First-principles data

Within r2SCAN+rVV10, CuSbS₂ (Pnma) is found to have an in-plane me* of 0.45 mₑ, a m*_DOS (electrons) of 1.5 mₑ, a conduction-band effective DOS at 300 K of 4.7e+19 per cm³, an energy distance from the lowest conduction band to the next of 0.00 eV, a hole mass of 1.3 mₑ and a hole mass mh along the layers of 1.3 mₑ.

MnPm₂Cl₈ (C2/m) was studied in r2SCAN+U+rVV10, where its in-plane me* equals 1.5 mₑ, its m*_DOS (electrons) equals 1.6 mₑ, its conduction-band effective DOS at 300 K equals 5.3e+19 per cm³, its gap to the next-higher conduction band in the same spin channel equals 0.07 eV, its energy separation to the opposite-spin conduction band minimum equals 0.04 eV and its hole mass equals 10 mₑ.

Within r2SCAN+U+rVV10, Cr₂ZnF₁₂ (P-1) is found to have an in-plane me* of 12 mₑ, a m*_DOS (electrons) of 6.6 mₑ, a conduction-band effective DOS at 300 K of 4.3e+20 per cm³, a gap to the next-higher conduction band in the same spin channel of 0.01 eV, an energy separation to the opposite-spin conduction band minimum of 0.89 eV and a hole mass of 16 mₑ.

Within r2SCAN+rVV10, LiBrF6 (C2/m) is found to have an in-plane me* of 2.0 mₑ, a m*_DOS (electrons) of 7.6 mₑ, a conduction-band effective DOS at 300 K of 5.2e+20 per cm³, an energy distance from the lowest conduction band to the next of 0.44 eV, a hole mass of 4.4 mₑ and a hole mass mh along the layers of 3.5 mₑ.

C₁₄H₁₂InN₅O₈ (Aea2) was studied in r2SCAN+rVV10, where its in-plane me* equals 23 mₑ, its m*_DOS (electrons) equals 15 mₑ, its conduction-band effective DOS at 300 K equals 1.5e+21 per cm³, its energy distance from the lowest conduction band to the next equals 0.00 eV, its hole mass equals 7.6 mₑ and its hole mass mh along the layers equals 5.7 mₑ.

Within r2SCAN+rVV10, Cd5GeBr12 (C2/m) is found to have an in-plane me* of 0.39 mₑ, a m*_DOS (electrons) of 0.41 mₑ, a conduction-band effective DOS at 300 K of 6.6e+18 per cm³, an energy distance from the lowest conduction band to the next of 0.67 eV, a hole mass of 3.5 mₑ and a hole mass mh along the layers of 3.2 mₑ.

Within r2SCAN+rVV10, SnInF₃ (P2₁/m) is found to have an in-plane me* of 1.4 mₑ, a m*_DOS (electrons) of 1.6 mₑ, a conduction-band effective DOS at 300 K of 4.9e+19 per cm³, an energy distance from the lowest conduction band to the next of 0.94 eV, a hole mass of 0.57 mₑ and a hole mass mh along the layers of 0.49 mₑ.

Within r2SCAN+rVV10, C₁₂H₁₄Br₂I₄N₂Pb (P2₁/c) is found to have an in-plane me* of 0.34 mₑ, a m*_DOS (electrons) of 0.93 mₑ, a conduction-band effective DOS at 300 K of 2.3e+19 per cm³, an energy distance from the lowest conduction band to the next of 0.35 eV, a hole mass of 0.77 mₑ and a hole mass mh along the layers of 0.51 mₑ.

Within r2SCAN+rVV10, SnSrBr₄ (C2/m) is found to have an in-plane me* of 0.48 mₑ, a m*_DOS (electrons) of 0.89 mₑ, a conduction-band effective DOS at 300 K of 2.1e+19 per cm³, an energy distance from the lowest conduction band to the next of 1.21 eV, a hole mass of 1.1 mₑ and a hole mass mh along the layers of 0.95 mₑ.

Within r2SCAN+rVV10, OsOF₃ (Cmcm) is found to have an in-plane me* of 0.42 mₑ, a m*_DOS (electrons) of 3.4 mₑ, a conduction-band effective DOS at 300 K of 1.6e+20 per cm³, a gap to the next-higher conduction band in the same spin channel of 0.00 eV, a hole mass of 0.98 mₑ and a hole mass mh along the layers of 0.65 mₑ.

Within r2SCAN+rVV10, H₅As₃O₁₀ (P-1) is found to have an in-plane me* of 0.54 mₑ, a m*_DOS (electrons) of 0.53 mₑ, a conduction-band effective DOS at 300 K of 9.8e+18 per cm³, an energy distance from the lowest conduction band to the next of 2.20 eV, a hole mass of 9.3 mₑ and a hole mass mh along the layers of 7.3 mₑ.

GdS₂H₂Br (P2₁/m) was studied in r2SCAN+rVV10, where its in-plane me* equals 0.64 mₑ, its m*_DOS (electrons) equals 0.54 mₑ, its conduction-band effective DOS at 300 K equals 9.8e+18 per cm³, its gap to the next-higher conduction band in the same spin channel equals 0.77 eV, its energy separation to the opposite-spin conduction band minimum equals 0.27 eV and its hole mass equals 1.3 mₑ.

Within r2SCAN+rVV10, SbAsP2 (Cm) is found to have an in-plane me* of 0.82 mₑ, a m*_DOS (electrons) of 0.72 mₑ, a conduction-band effective DOS at 300 K of 1.5e+19 per cm³, an energy distance from the lowest conduction band to the next of 0.94 eV, a hole mass of 0.20 mₑ and a hole mass mh along the layers of 0.14 mₑ.

AgAs15 (P-1) was studied in r2SCAN+rVV10, where its in-plane me* equals 0.41 mₑ, its m*_DOS (electrons) equals 0.67 mₑ, its conduction-band effective DOS at 300 K equals 1.4e+19 per cm³, its energy distance from the lowest conduction band to the next equals 0.27 eV, its hole mass equals 0.41 mₑ and its hole mass mh along the layers equals 0.30 mₑ.

Within r2SCAN+rVV10, NaGeAsSe₃ (P2₁/m) is found to have an in-plane me* of 0.22 mₑ, a m*_DOS (electrons) of 0.47 mₑ, a conduction-band effective DOS at 300 K of 8e+18 per cm³, an energy distance from the lowest conduction band to the next of 0.41 eV, a hole mass of 0.57 mₑ and a hole mass mh along the layers of 0.66 mₑ.

Within r2SCAN+rVV10, PaPbCl₆ (C2/m) is found to have an in-plane me* of 1.2 mₑ, a m*_DOS (electrons) of 3.4 mₑ, a conduction-band effective DOS at 300 K of 1.5e+20 per cm³, a gap to the next-higher conduction band in the same spin channel of 0.15 eV, an energy separation to the opposite-spin conduction band minimum of 0.39 eV and a density-of-states mass md* for holes of 23 mₑ.

AlHSe (Pnnm) was studied in r2SCAN+rVV10, where its in-plane me* equals 0.57 mₑ, its m*_DOS (electrons) equals 1.2 mₑ, its conduction-band effective DOS at 300 K equals 3.2e+19 per cm³, its energy distance from the lowest conduction band to the next equals 0.00 eV, its hole mass equals 1.4 mₑ and its hole mass mh along the layers equals 1.6 mₑ.

PuSc₂Br₆ (C2/m) was studied in r2SCAN+rVV10, where its in-plane me* equals 7.4 mₑ, its m*_DOS (electrons) equals 14 mₑ, its conduction-band effective DOS at 300 K equals 1.3e+21 per cm³, its gap to the next-higher conduction band in the same spin channel equals 0.00 eV, its hole mass equals 2.3 mₑ and its hole mass mh along the layers equals 3.3 mₑ.

Within r2SCAN+rVV10, TlLiO (Pmmn) is found to have an in-plane me* of 0.36 mₑ, a m*_DOS (electrons) of 0.94 mₑ, a conduction-band effective DOS at 300 K of 2.3e+19 per cm³, an energy distance from the lowest conduction band to the next of 0.45 eV, a hole mass of 0.96 mₑ and a hole mass mh along the layers of 2.4 mₑ.

Hf₂Ba₃Se₇ (Cmmm) was studied in r2SCAN+rVV10, where its in-plane me* equals 0.17 mₑ, its m*_DOS (electrons) equals 0.64 mₑ, its conduction-band effective DOS at 300 K equals 1.3e+19 per cm³, its energy distance from the lowest conduction band to the next equals 0.04 eV, its hole mass equals 1.4 mₑ and its hole mass mh along the layers equals 1.5 mₑ.

BiSbS₃ (Pnma) was studied in r2SCAN+rVV10, where its in-plane me* equals 0.40 mₑ, its m*_DOS (electrons) equals 0.34 mₑ, its conduction-band effective DOS at 300 K equals 4.9e+18 per cm³, its energy distance from the lowest conduction band to the next equals 0.40 eV, its hole mass equals 1.7 mₑ and its hole mass mh along the layers equals 1.7 mₑ.

SnHfS₄ (P2/m) was studied in r2SCAN+rVV10, where its in-plane me* equals 0.30 mₑ, its m*_DOS (electrons) equals 0.52 mₑ, its conduction-band effective DOS at 300 K equals 9.4e+18 per cm³, its energy distance from the lowest conduction band to the next equals 2.15 eV, its hole mass equals 0.95 mₑ and its hole mass mh along the layers equals 4.5 mₑ.

Within r2SCAN+rVV10, Au₂PtF₈ (P-1) is found to have an in-plane me* of 1.7 mₑ, a m*_DOS (electrons) of 6.9 mₑ, a conduction-band effective DOS at 300 K of 4.6e+20 per cm³, an energy distance from the lowest conduction band to the next of 1.78 eV, a hole mass of 7.6 mₑ and a hole mass mh along the layers of 10 mₑ.

Within r2SCAN+U+rVV10, TiBr₂F (Immm) is found to have an in-plane me* of 1.9 mₑ, a m*_DOS (electrons) of 4.4 mₑ, a conduction-band effective DOS at 300 K of 2.3e+20 per cm³, a gap to the next-higher conduction band in the same spin channel of 0.01 eV, a hole mass of 2.5 mₑ and a hole mass mh along the layers of 2.2 mₑ.